First-principles data

formula; system; method; remark; isotropic hyperfine interaction with the ²⁹Si nucleus [MHz]; A_dip(²⁹Si) (A∥ = A_iso + 2A_dip) [MHz]
Si; Si_{i}–Ge_{Si} center, charge -1, spin 1/2, about Cs symmetry, nucleus: Si with 4 Si at 2.36 to 2.37 Å, 2.94 Å from the atom with the most spin, mean of 2 alike; HSE06 hybrid DFT; "probably depends on the cell's size; sensitive to the k-mesh; the isotropic part lacks core polarization"; -94.4; -2.12